| formula | space group | case | functional | remark | result |
|---|---|---|---|---|---|
| ordered In0.4Al0.6N | I-4m2 | neutral vacant N site (site 3 of 3), 50-atom cell | HSE | - | theoretical max. energy gap near EF 2.798 eV; theoretical occupied-unoccupied gap 0.000 eV |
| intermetallic IrRh2Ni5 | I4/mmm | substitutional In impurity at the Ir site, 1 in 4 | r²SCAN | - | average DOS within approximately ±0.4 eV of the Fermi level 1.141 states/eV per atom; spin polarisation of the electronic states near the Fermi level -42.36 %; maximum spin magnetic moment on a single atom 0.948 μ_B |
| double perovskite Ca2InO6Os | - | neutral Ca on the In site, 40-atom cell | r²SCAN | not the ground state | theoretical max. energy gap near EF 0.665 eV; theoretical occupied-unoccupied gap 0.000 eV |
| BaIr2 | P4332 | - | MS-B86bl | - | average DOS within approximately ±0.4 eV of the Fermi level 0.605 states/eV per atom |
| AgLiMn2Se6Ti | P312 | - | MS1 | doubtful: it includes the strain energy of another functional's geometry | alloy formation enthalpy from the P-31m parent compounds Ag2Mn2TiSe6 and Li2Mn2TiSe6 -8.845 meV atom⁻¹ |
| MoPt2Si3 (molybdenum platinum silicide) | Pmc2_1 | substitutional Ag impurity at the Pt site (10-fold site), 1 in 8 | r²SCAN | - | substitution energy E_sub 2.30 eV |
| Hf2PtNiSi2 (hafnium platinum nickel silicide) | R3m | - | r²SCAN-L | - | harmonic mean of the directional hole effective masses 0.635 m_0 |
| Hf3NbC2Si2 | P3m1 | (11-20) surface, 4.8 Å film | optB88-vdW | - | workfunction 3.65 eV |
| Mg4Pt2Ag | R-3m | Cu substituting for Ag, 1 in 4 | LDA | doubtful: it includes the strain energy of another functional's geometry | substitution energy E_sub 0.37 eV |
| HgSeTe2Zn2 | Pm | - | PET-OMAD-S (machine-learned potential) | - | bulk modulus K 49 GPa |
| Ga4Al3P3Sb4 | R3m | - | GGA-PBEsol | - | bulk modulus K 62 GPa |
| PbSSe2Sn2 | I4/mmm | (110) face, 14.8 Å film | r²SCAN | doubtful: it includes the strain energy of another functional's geometry | E_surf 0.23 J m⁻² |
| PdPtGe (palladium platinum germanide) | P3m1 | - | HSE | - | theoretical bandgap energy 0.00 eV |
| intermetallic Sc2LiAl2 | P4/mbm | - | PET-OMAD-S (machine-learned potential) | - | cell volume per atom 19.8 A^3/atom |
| Ca2Pt7GaSi3 | I-4m2 | As substituting for Si (5-fold site), 1 in 6 | r²SCAN | - | substitution energy E_sub 0.88 eV |
| MgNa4Se6Si2 | C2 | neutral Mg on the Na site (site 3 of 4), 26-atom cell | GGA-PBEsol | doubtful: the moment doesn't fit the electron count, so bands are partly filled on this k-mesh | total spin magnetic moment of the cell 0.669 μ_B; maximum spin magnetic moment on a single atom 0.119 μ_B |